HSE06 gives Ta incorporated on the C sublattice (Ta(C)) in orthorhombic CN4Si2 (#41) a Ta–N nearest-neighbour bond length for charge -3 of 1.82 Å and a Δr(Ta) from the lattice site, q = -3 of 1.28 Å.